Li2PbPdCl8 (P-1) | r2SCAN+rVV10 | formation energy from the elements -1.27 eV atom⁻¹
SnIn3Au4Ba2 (P-4m2, no. 115) | r²SCAN | L* 85 | CIELAB a* -1 | CIELAB b* (+ yellow, − blue) 7 | chroma C* 7
Sc2BiK3Se6 (C2/m, no. 12) | r2SCAN+rVV10 | hole effective mass along the a axis 0.75 m_0 | m_h* along b 0.92 m_0 | hole effective mass perpendicular to the ab plane 12 m_0
TiV3C2P2 (P3m1) | r²SCAN | nearest-neighbour V–C distance 2.07 angstrom | nearest-neighbour Ti–C distance 2.12 angstrom | nearest-neighbour V–P distance 2.41 angstrom
PbGa2Br8 (C2/m) | r2SCAN shifted to the HSE06 gap+SOC | direct absorption onset at α = 1 μm⁻¹ 3.99 eV | calculated blueshift of the absorption onset from the bandgap 0.22 eV | direct absorption onset at α = 10 μm⁻¹ 4.02 eV | coefficient of direct absorption for 589 nm light 0.00 per μm | limiting efficiency of a 0.5-micrometre-thick solar cell based on the direct absorption spectrum 0.0 %
Ir3Lu2Si5 (Ibam, no. 72) | r²SCAN | plasma frequency 2.58 eV | √⟨v_F²⟩ 3.69 ×10⁵ m/s | ρ·λ 29.3 ×10⁻¹⁶ Ω m² | minimum plasma energy ħω_p 2.35 eV | highest plasma frequency ω_p in any direction 2.94 eV | ρλ product along the best axis 24.3 ×10⁻¹⁶ Ω m²
C5H6MnN8 (Fdd2, no. 43) | r2SCAN+rVV10 | hull distance 303 meV/atom | E_coh 4.66 eV atom⁻¹ | ρ 1.81 g/cm3
YLaC3 (I213, no. 199) | r²SCAN | imaginary part of the interband dielectric function at 0.5 eV 59 | imaginary part of the interband dielectric function at 0.75 eV 50 | imaginary part of the interband dielectric function at 1 eV 41 | imaginary part of the interband dielectric function at 1.25 eV 35 | imaginary part of the interband dielectric function at 1.5 eV 18 | imaginary part of the interband dielectric function at 2 eV 5.9
Y11Mn12C18 (I-43m) | r²SCAN | formation energy from the elements -0.37 eV atom⁻¹
Sr3LaCr2Mo2O12 (Pm) | r2SCAN+U | depth of the opposite-spin VBM below the overall VBM 0.80 eV | spin splitting between the conduction band edges 0.95 eV
Fe3Ni (R-3m) | r²SCAN | formation energy from the elements -0.05 eV atom⁻¹
InAg2Ba2 (P4/mbm, no. 127) | r²SCAN | Re(ε) at 633 nm -6.1 | ε″(633 nm) 11
Zn24Sc5 (I-43m, no. 217) | r²SCAN | imaginary part of the interband dielectric function at 3 eV 15 | imaginary part of the interband dielectric function at 5 eV 7.7
ordered Cs1.5Na0.5Te (Ibam, no. 72) | r2SCAN+rVV10 | number of 5p electrons per cesium atom in filled states 6.0 | centre of gravity of the occupied Cs 5p states with respect to the top of the valence band -8.64 eV | number of 5s electrons per tellurium atom in filled states 1.8 | centre of gravity of the occupied Te 5s states with respect to the top of the valence band -8.98 eV | number of 5p electrons per tellurium atom in filled states 5.3 | centre of gravity of the occupied Te 5p states with respect to the top of the valence band -0.45 eV
C13H10BF2N3 (Cc, no. 9) | r2SCAN+rVV10 | principal component of the electric field gradient at the boron site 0.41 ×10²¹ V/m² | EFG asymmetry parameter η at the B site 0.90 | unsigned quadrupole coupling constant (QCC) of B 0.398 MHz | max. NQR freq. (B) 0.224 MHz
CoY3La (C2/m, no. 12) | r²SCAN (remark: metallic, and in good metals electrons carry most of the heat) | ratio of bulk to shear moduli (K/G) 2.14 | longitudinal wave velocity 3.65 km/s | transverse sound velocity 1.96 km/s | v_m 2.19 km/s | T_Debye 210 K | amorphous limit of the lattice thermal conductivity 0.44 W m-1 K-1
HfCoPtZn (F-43m) | r²SCAN | d ln M/d ln V 0.91 | bulk modulus B 175 GPa
C14H9Cl2NO5 (P-1, no. 2) | r2SCAN+rVV10 shifted to the HSE06 gap | direct absorption onset at α = 1 μm⁻¹ 3.37 eV | calculated blueshift of the absorption onset from the bandgap 0.02 eV | direct absorption onset at α = 10 μm⁻¹ 3.42 eV | coefficient of direct absorption for 589 nm light 0.00 per μm | limiting efficiency of a 0.5-micrometre-thick solar cell based on the direct absorption spectrum 1.8 %
Ga2ZnSrGe (Imm2, no. 44) | r²SCAN | plasma frequency 3.87 eV | √⟨v_F²⟩ 7.60 ×10⁵ m/s | ρ·λ 26.6 ×10⁻¹⁶ Ω m² | minimum plasma energy ħω_p 2.91 eV | highest plasma frequency ω_p in any direction 4.65 eV | ρλ product along the best axis 19.3 ×10⁻¹⁶ Ω m²
anti-ThCr2Si2-type BiCe2O2 | r²SCAN | bulk modulus B 52.1 GPa
AlFe10B3 (Fm-3m, no. 225) | r²SCAN | nearest-neighbour Fe–B distance 2.10 angstrom | nearest-neighbour Fe–Al distance 2.49 angstrom
ZrAgKTe3 (P21/m, no. 11) | r2SCAN+rVV10 | calculated SOC-corrected minimum direct gap 0.23 eV
C9H13ClNO2P (P-1, no. 2) | r2SCAN+SOC | magnitude of the valence-band spin splitting 0.00 meV | VB spin-splitting coefficient α 0.00 eV Å | conduction band spin-splitting energy 0.00 meV | conduction-band spin-splitting coefficient α 0.00 eV Å
PdAgSbSe3 (P212121, no. 19) | r2SCAN+SOC | magnitude of the valence-band spin splitting 29 meV | conduction band spin-splitting energy 10 meV